r²SCAN predicts that RuBiY₂O₈ in Cmmm has a zz component of the Ru electric-field-gradient tensor in its principal axis system of -15.8 ×10²¹ V/m², a η of the EFG at Ru of 0.50, an absolute value of eQV_zz/h at the ruthenium nucleus of 176 MHz and a highest zero-field quadrupole resonance frequency of the Ru nuclei of 50.6 MHz.
r²SCAN+rVV10 gives Ba3Sn2O7 in Cmmm a zz component of the Sn electric-field-gradient tensor in its principal axis system of 5.40 ×10²¹ V/m² and a η of the EFG at Sn of 0.85.
r²SCAN gives Ag₂PdMg₅ in Pbam a zz component of the Pd electric-field-gradient tensor in its principal axis system of -0.86 ×10²¹ V/m², a η of the EFG at Pd of 0.87, an absolute value of eQV_zz/h at the palladium nucleus of 13.7 MHz, a highest zero-field quadrupole resonance frequency of the Pd nuclei of 3.69 MHz, a zz component of the Ag electric-field-gradient tensor in its principal axis system of 2.55 ×10²¹ V/m² and a η of the EFG at Ag of 0.38.
r²SCAN gives Cu₂SiS₃ in Fdd2 a zz component of the Si electric-field-gradient tensor in its principal axis system of -3.56 ×10²¹ V/m² and a η of the EFG at Si of 0.61.
r²SCAN gives K2U2MoO10 in P21/c a zz component of the Mo electric-field-gradient tensor in its principal axis system of 4.93 ×10²¹ V/m², a η of the EFG at Mo of 0.66, an absolute value of eQV_zz/h at the molybdenum nucleus of 2.62 MHz and a highest zero-field quadrupole resonance frequency of the Mo nuclei of 0.734 MHz.
r²SCAN predicts that La2RuPt3Al4 in P-4m2 has a zz component of the La electric-field-gradient tensor in its principal axis system of 2.23 ×10²¹ V/m², a η of the EFG at La of 0.46, an absolute value of eQV_zz/h at the lanthanum nucleus of 11.1 MHz, a highest zero-field quadrupole resonance frequency of the La nuclei of 2.33 MHz, a zz component of the Ru electric-field-gradient tensor in its principal axis system of 9.04 ×10²¹ V/m² and a η of the EFG at Ru of 0.00.
r²SCAN gives CrMn2Fe5 in I4/mmm a zz component of the Cr electric-field-gradient tensor in its principal axis system of 0.36 ×10²¹ V/m², a η of the EFG at Cr of 0.00, an absolute value of eQV_zz/h at the chromium nucleus of 1.31 MHz, a highest zero-field quadrupole resonance frequency of the Cr nuclei of 0.657 MHz, a zz component of the Mn electric-field-gradient tensor in its principal axis system of 3.25 ×10²¹ V/m² and a η of the EFG at Mn of 0.11.
r²SCAN predicts that SrZnIn3 in I4mm has a zz component of the Sr electric-field-gradient tensor in its principal axis system of 2.06 ×10²¹ V/m², a η of the EFG at Sr of 0.00, an absolute value of eQV_zz/h at the strontium nucleus of 15.2 MHz, a highest zero-field quadrupole resonance frequency of the Sr nuclei of 2.54 MHz, a zz component of the Zn electric-field-gradient tensor in its principal axis system of -2.28 ×10²¹ V/m² and a η of the EFG at Zn of 0.00.
r²SCAN gives TaSrS₃ in Pnma a zz component of the Sr electric-field-gradient tensor in its principal axis system of 2.14 ×10²¹ V/m², a η of the EFG at Sr of 0.89, an absolute value of eQV_zz/h at the strontium nucleus of 15.8 MHz, a highest zero-field quadrupole resonance frequency of the Sr nuclei of 2.46 MHz, a zz component of the Ta electric-field-gradient tensor in its principal axis system of -14.1 ×10²¹ V/m² and a η of the EFG at Ta of 0.42.
r²SCAN predicts that CuNa₅O₂S in P4/mmm has a zz component of the Cu electric-field-gradient tensor in its principal axis system of -9.46 ×10²¹ V/m², a η of the EFG at Cu of 0.00, an absolute value of eQV_zz/h at the copper nucleus of 50.3 MHz, a highest zero-field quadrupole resonance frequency of the Cu nuclei of 25.2 MHz, a zz component of the O electric-field-gradient tensor in its principal axis system of 5.17 ×10²¹ V/m² and a η of the EFG at O of 0.00.
r²SCAN gives Pa₂SrRb₂O₇ in I4/mmm a zz component of the Rb electric-field-gradient tensor in its principal axis system of -0.71 ×10²¹ V/m², a η of the EFG at Rb of 0.00, an absolute value of eQV_zz/h at the rubidium nucleus of 2.28 MHz, a highest zero-field quadrupole resonance frequency of the Rb nuclei of 1.14 MHz, a zz component of the Sr electric-field-gradient tensor in its principal axis system of -0.186 ×10²¹ V/m² and a η of the EFG at Sr of 0.00.
r²SCAN predicts that GaRh₂NiSc₄ in R3̄m has a zz component of the Ga electric-field-gradient tensor in its principal axis system of 0.27 ×10²¹ V/m², a η of the EFG at Ga of 0.00, an absolute value of eQV_zz/h at the gallium nucleus of 1.10 MHz and a highest zero-field quadrupole resonance frequency of the Ga nuclei of 0.552 MHz.
r²SCAN+rVV10 predicts that C₂H₅BrN₆PbS in P2₁/c has a zz component of the Br electric-field-gradient tensor in its principal axis system of 7.09 ×10²¹ V/m², a η of the EFG at Br of 0.68, an absolute value of eQV_zz/h at the bromine nucleus of 52.9 MHz and a highest zero-field quadrupole resonance frequency of the Br nuclei of 28.5 MHz.
r²SCAN+rVV10 predicts that C20H28Ag2N4O10S2 in P-1 has a zz component of the Ag electric-field-gradient tensor in its principal axis system of -13.6 ×10²¹ V/m², a η of the EFG at Ag of 0.99, a zz component of the S electric-field-gradient tensor in its principal axis system of -22.2 ×10²¹ V/m², a η of the EFG at S of 0.62, an absolute value of eQV_zz/h at the sulfur nucleus of 37.3 MHz and a highest zero-field quadrupole resonance frequency of the S nuclei of 19.8 MHz.
r²SCAN predicts that ScZrTa2C4 in I4/mmm has a zz component of the Sc electric-field-gradient tensor in its principal axis system of 0.22 ×10²¹ V/m², a η of the EFG at Sc of 0.00, an absolute value of eQV_zz/h at the scandium nucleus of 1.17 MHz, a highest zero-field quadrupole resonance frequency of the Sc nuclei of 0.251 MHz, a zz component of the Zr electric-field-gradient tensor in its principal axis system of 0.32 ×10²¹ V/m² and a η of the EFG at Zr of 0.00.
r²SCAN predicts that Zn₂Au₄MgCa in R3̄m has a zz component of the Ca electric-field-gradient tensor in its principal axis system of -0.53 ×10²¹ V/m², a η of the EFG at Ca of 0.00, an absolute value of eQV_zz/h at the calcium nucleus of 0.526 MHz, a highest zero-field quadrupole resonance frequency of the Ca nuclei of 0.113 MHz, a zz component of the Mg electric-field-gradient tensor in its principal axis system of 0.03 ×10²¹ V/m² and a zz component of the Zn electric-field-gradient tensor in its principal axis system of 4.25 ×10²¹ V/m².
r²SCAN predicts that Sr2Ni3PdAs4 in P-4m2 has a zz component of the Sr electric-field-gradient tensor in its principal axis system of 0.29 ×10²¹ V/m², a η of the EFG at Sr of 0.86, an absolute value of eQV_zz/h at the strontium nucleus of 2.10 MHz and a highest zero-field quadrupole resonance frequency of the Sr nuclei of 0.329 MHz.
r²SCAN predicts that RuFe₂Ta₃ in P4/mmm has a zz component of the Fe electric-field-gradient tensor in its principal axis system of 1.03 ×10²¹ V/m², a η of the EFG at Fe of 0.00, a zz component of the Ru electric-field-gradient tensor in its principal axis system of -1.19 ×10²¹ V/m², a η of the EFG at Ru of 0.00, an absolute value of eQV_zz/h at the ruthenium nucleus of 13.3 MHz and a highest zero-field quadrupole resonance frequency of the Ru nuclei of 3.98 MHz.
r²SCAN predicts that PuTh₂Na₃N₆ in C2/m has a zz component of the Th electric-field-gradient tensor in its principal axis system of 62.8 ×10²¹ V/m², a η of the EFG at Th of 0.10, an absolute value of eQV_zz/h at the thorium nucleus of 4719 MHz and a highest zero-field quadrupole resonance frequency of the Th nuclei of 1413 MHz.
r²SCAN+rVV10 gives C₁₂H₁₂Cl₂CuN₂O₁₀ in P1̄ a zz component of the Cu electric-field-gradient tensor in its principal axis system of -11.0 ×10²¹ V/m², a η of the EFG at Cu of 0.02, an absolute value of eQV_zz/h at the copper nucleus of 58.7 MHz and a highest zero-field quadrupole resonance frequency of the Cu nuclei of 29.3 MHz.
r²SCAN gives GaCr3VSe8 in R3m a zz component of the Ga electric-field-gradient tensor in its principal axis system of 0.05 ×10²¹ V/m², a η of the EFG at Ga of 0.00, an absolute value of eQV_zz/h at the gallium nucleus of 0.188 MHz, a highest zero-field quadrupole resonance frequency of the Ga nuclei of 0.094 MHz, a zz component of the Cr electric-field-gradient tensor in its principal axis system of -0.93 ×10²¹ V/m² and a η of the EFG at Cr of 0.86.
r²SCAN predicts that Sc3AlGe2 in Immm has a zz component of the Al electric-field-gradient tensor in its principal axis system of -2.96 ×10²¹ V/m², a η of the EFG at Al of 0.43, an absolute value of eQV_zz/h at the aluminum nucleus of 10.5 MHz, a highest zero-field quadrupole resonance frequency of the Al nuclei of 3.05 MHz, a zz component of the Ge electric-field-gradient tensor in its principal axis system of -4.98 ×10²¹ V/m² and a η of the EFG at Ge of 0.96.
r²SCAN predicts that Zn₅Ir₂Ni in I4/mmm has a zz component of the Ni electric-field-gradient tensor in its principal axis system of 1.87 ×10²¹ V/m², a η of the EFG at Ni of 0.00, an absolute value of eQV_zz/h at the nickel nucleus of 7.31 MHz and a highest zero-field quadrupole resonance frequency of the Ni nuclei of 3.66 MHz.
r²SCAN predicts that CaY2In9 in P4/mmm has a zz component of the Ca electric-field-gradient tensor in its principal axis system of 0.38 ×10²¹ V/m², a η of the EFG at Ca of 0.00, an absolute value of eQV_zz/h at the calcium nucleus of 0.377 MHz, a highest zero-field quadrupole resonance frequency of the Ca nuclei of 0.081 MHz, a zz component of the Y electric-field-gradient tensor in its principal axis system of -0.58 ×10²¹ V/m² and a η of the EFG at Y of 0.00.